orthorhombic Al1 Hf3 N1 (Cmcm, no. 63), point defect Cd_Al, 1 in 6
functional: r²SCAN
substitution energy E_sub: 1.12 eV

Ba2In2Bi2P (C2/m), Sb substituting for Bi, 1 in 8
functional: PBEsol
substitution energy E_sub: -0.06 eV

monoclinic Al1 Ga1 N4 Sc2 (Pm, no. 6), point defect B_Ga, 1 in 4
functional: HSE06
substitution energy E_sub: 1.01 eV

B1 lead monosulfide, point defect As_Pb, 1 in 16
functional: r2SCAN-L
remark: doubtful: it includes the strain energy of another functional's geometry
substitution energy E_sub: 2.21 eV

orthorhombic Ca2 In3 (Fdd2, no. 43), point defect Pb_In (site 1 of 2), 1 in 18
functional: PET-MAD-S 1.6 (machine-learned potential)
substitution energy E_sub: 0.04 eV

tetragonal Au2 In1 Ni1 (P4/mmm, no. 123), point defect Cu_Au, 1 in 16
functional: PET-OMat-S (machine-learned potential)
substitution energy E_sub: 0.10 eV

cinnabar (mercury(II) sulfide), point defect W_Hg, 1 in 12
functional: rVV10
substitution energy E_sub: 1.64 eV

baddeleyite-type titanium(IV) oxide, point defect Fe_Ti, 1 in 16
functional: HSE06
substitution energy E_sub: 6.67 eV

In6N4PAs (P3m1), C substituting for N (site 3 of 4), 1 in 12
functional: PBEsol
substitution energy E_sub: 2.18 eV

hexagonal pentavanadium trisilicide, point defect Sb_Si, 1 in 12
functional: LDA
remark: doubtful: it includes the strain energy of another functional's geometry
substitution energy E_sub: 1.69 eV

rhombohedral Al1 La1 Ni1 Pt1 (R3m, no. 160), point defect Ga_Al, 1 in 8
functional: vdW-DF2
remark: doubtful: it includes the strain energy of another functional's geometry
substitution energy E_sub: 0.79 eV

nine-layer rhombohedral barium ruthenium trioxide, point defect Zn_Ru (site 2 of 2), 1 in 6
functional: LDA
remark: doubtful: it includes the strain energy of another functional's geometry
substitution energy E_sub: 0.07 eV

ZrSe3 (P21/m), Sn substituting for Se (site 2 of 3), 1 in 24
functional: r2SCAN+D3(BJ)-ATM
remark: doubtful: it includes the strain energy of another functional's geometry
substitution energy E_sub: 0.89 eV

Ca2MgCu4Ga3 (C222), Au substituting for Cu (site 2 of 3), 1 in 12
functional: PBEsol
substitution energy E_sub: -0.61 eV

tetragonal Cd1 Te4 Zn3 (P-4m2, no. 115), point defect Bi_Te (next to 2 Cd and 2 Zn), 1 in 16
functional: PBEsol
remark: doubtful
substitution energy E_sub: 1.68 eV

monoclinic As1 Ga6 P4 Sb1 (Pm, no. 6), point defect Te_As, 1 in 4
functional: PBEsol
remark: doubtful
substitution energy E_sub: 0.97 eV

D022 NbPd3 (I4/mmm), Au substituting for Pd (site 1 of 2), 1 in 27
functional: r2SCAN+D3(BJ)-ATM
substitution energy E_sub: 0.36 eV

Y2Pd3RhGe4 (C222), Co substituting for Pd (4-fold site), 1 in 9
functional: PET-OMat-S (machine-learned potential)
substitution energy E_sub: 0.49 eV

tetragonal Bi1 Mg3 Pt12 (P4/mmm, no. 123), point defect Zn_Pt (site 3 of 5), 1 in 24
functional: r²SCAN
substitution energy E_sub: -0.59 eV

monoclinic Fe2 Si4 Zr3 (C2/m, no. 12), point defect Ti_Zr (13-fold site), 1 in 9
functional: SOGGA
substitution energy E_sub: 0.36 eV

monoclinic Hg3 Te5 Zn2 (Cm, no. 8), point defect Ga_Zn, 1 in 6
functional: LDA
remark: doubtful: it includes the strain energy of another functional's geometry
substitution energy E_sub: 0.85 eV

V2IrCoGe2 (Pm), Ni substituting for Ir (site 3 of 4), 1 in 8
functional: r2SCAN+rVV10
substitution energy E_sub: 0.86 eV

hexagonal La2 Lu1 O6 Sc1 (P-6m2, no. 187), point defect S_O (next to 3 Lu), 1 in 24
functional: r2SCAN+D3(BJ)-ATM
substitution energy E_sub: 3.17 eV

trigonal As2 Cu2 La1 Sr1 (P-3m1, no. 164), point defect Ba_Sr, 1 in 4
functional: PBEsol
substitution energy E_sub: 0.25 eV

BaBiSe3 (P-1), Te substituting for Se (5-fold site), 1 in 18
functional: r²SCAN
substitution energy E_sub: 0.54 eV

orthorhombic C1 Ge2 Si2 (Imm2, no. 44), point defect Al_Si (site 1 of 4), 1 in 20
functional: LDA
remark: doubtful: it includes the strain energy of another functional's geometry
substitution energy E_sub: 0.50 eV

Re2SSeTe2, As substituting for S in a sheet, 1 in 6
functional: r2SCAN+SOC
remark: doubtful: it includes the strain energy of another functional's geometry
substitution energy E_sub: 1.35 eV

rhombohedral Nb1 Ni2 Sn2 Y1 (R3m, no. 160), point defect Ba_Y, 1 in 4
functional: LDA
remark: doubtful: it includes the strain energy of another functional's geometry
substitution energy E_sub: 2.80 eV

cubic Al5 S8 Zn1 (F-43m, no. 216), point defect P_S (next to 3 Al and 1 Zn), 1 in 32
functional: PET-MAD-S 1.6 (machine-learned potential)
substitution energy E_sub: 0.39 eV

gurimite (barium orthovanadate), point defect Al_V, 1 in 4
functional: PBEsol
remark: doubtful: two programs disagree under PBEsol
substitution energy E_sub: 5.08 eV

Y2Cu4AlGe3 (P-4m2), In substituting for Al, 1 in 4
functional: HSE06
substitution energy E_sub: 0.58 eV

cubic Cs2SiF6 (cesium silicofluoride) (Fm-3m, no. 225), point defect Ga_Si, 1 in 4
functional: MACE-MPA-0 (machine-learned potential)
substitution energy E_sub: 4.31 eV